At the HSE06 level, the Hf-vacancy pair (HfLa–VO) in hexagonal lanthanum(III) oxide (space group P-3m1, No. 164) (charge 0, spin 1/2, on the O site with 4 La at a mean 2.39 Å, about Cs symmetry, nucleus: La with 7 O at 2.36 to 2.69 Å, 3.9 Å from the atom with the most spin, mean of 2 alike) (remark: hardly checked against measurements for such a metal; this charge is never the stable one; the orbital term is left out, and may be large; the isotropic part lacks core polarization) shows a ¹³⁹La A-tensor principal component (smallest in magnitude) of 6.95 MHz, an intermediate-magnitude principal value of the ¹³⁹La hyperfine tensor of 7.65 MHz and an eigenvalue of the ¹³⁹La hyperfine interaction tensor with the largest absolute value of 8.49 MHz.